Calculated properties

MgZrAs₂ (space group P6₃mc), face: (1 0 0), rich: Mg / DFT (r2SCAN) / surface energy of the most stable (100) termination in the Mg-rich limit 0.83 J/m²